First-principles data

Task: estimate the PBEsol result for La replacing Sr in Sr-åkermanite (strontium magnesium disilicate) (space group P4̄2₁m) (1 in 8).
Answer: substitution energy 1.25 eV

Task: estimate the HSE06+D3(BJ) result for a sheet of TiV2Se6 (space group C2/m) (2 layers) (remark: doubtful: the cells may be in different spin or electronic states, so their differences needn't come from the stated change).
Answer: magnetic moment 0.29 μB/atom

Task: estimate the revTPSS result for K₂HfH₆(101̄0) (space group P6̄2m) (16.3 Å film).
Answer: electron affinity 0.59 eV

Q: What does HSEsol give for the (10-10) surface of Cd3SSe2 (space group P63mc) (7.3 Å film) (remark: doubtful: it includes the strain energy of another functional's geometry)?
A: The surface energy is 0.33 J/m2.